Computed values

Compound  Space group  Case  Method  Remark  Surface energy γ [J/m2]
monoclinic CdC₆H₉N₉·3H₂O  Cc  (100) slab  r2SCAN+rVV10  -  0.2
tetragonal Ti₃Ge₂  P4/mbm  (211) slab  r²SCAN  -  1.7
Ta4GeB  P4/mcc  (112) surface  r²SCAN  -  2.9
monoclinic GdK₃Br₆  C2  (131) slab  r2SCAN+rVV10  -  0.2
orthorhombic Cu₃Sr₂Ge₅  Ibam  (010) slab  r²SCAN  -  0.8
trigonal CdHgS₂  P3m1  (011̄2) slab  r2SCAN+rVV10  -  0.6
Mg2Co2I  P63/mmc  (0001) surface  r²SCAN  -  0.1
orthorhombic IrCo₂  Cmcm  (010) slab  r2SCAN+rVV10  -  2.3
Zr3N4  Pnma  (100) surface  r2SCAN+D4  -  1.8
monoclinic Ni₃CoGe₄  Pm  (102̄) slab, nonmagnetic calculation  GGA-PBEsol  -  1.8
cubic GaMg₃N  Pm3̄m  (100) slab  r²SCAN  -  0.9
W3Ge4  I4/mmm  (001) surface  r²SCAN  -  1.6
monoclinic Ca₂Ge₃O₈  C2/m  (110) slab  r²SCAN  -  1.0
monoclinic Sn₂Be₂AsP₃  C2  (001) slab  r2SCAN+rVV10  -  1.2
Pt9Ag17Si  R3m  (10-11) surface  r²SCAN  -  1.1
rhombohedral RuMg₃O₆  R3̄  (101̄0) slab  r²SCAN  -  1.1
tetragonal In₂ZnTe₄  I4̄  (100) slab  r2SCAN+rVV10  -  0.5
hexagonal Al₅Mn₂  P6₃/mmc  (112̄0) slab  r²SCAN  -  1.5
Y2RhSi2  C2/m  (010) surface  r2SCAN+rVV10  -  2.0
orthorhombic RuWTa₃  Cmcm  (150) slab  r²SCAN  -  3.3
tetragonal SnMgCu₂Te₄  I4̄  (123) slab  r²SCAN  may be polar  0.4
La6Ir3Pd  P21/m  (10-2) surface  r²SCAN  -  0.5
monoclinic WIn₇Ag₈Te₈Se₈  C2  (130) slab  r2SCAN+rVV10  perhaps lowered by a distortion  0.4
orthorhombic FeMn₃  Immm  (100) slab  r²SCAN  -  1.8